Simulation summary

[PBE] InAuP₂ (P-4m2, No. 115): energy of formation = 0.1 eV/atom
[r2SCAN+rVV10] HfTa₂WC₄ (R3m, No. 160) (remark: doubtful: it includes the strain energy of another functional's geometry): energy of formation = -0.6 eV/atom